{"formula": "zinc-blende gallium(III) arsenide", "case": "O-Se pair (O_As–Se_As), charge +1, spin 1/2, about Cs symmetry, nucleus: As with 4 Ga at 2.43 to 2.46 Å, 6.32 Å from the atom with the most spin", "xc": "PBEsol on HSE06 geometries", "remark": "this charge is never the stable one; the isotropic part lacks core polarization; in a test radical the isotropic part was over 25% off the all-electron value", "A_iso(⁷⁵As) [MHz]": 15.4, "axial hyperfine interaction parameter b for ⁷⁵As (where A∥ = a + 2b) [MHz]": 4.88}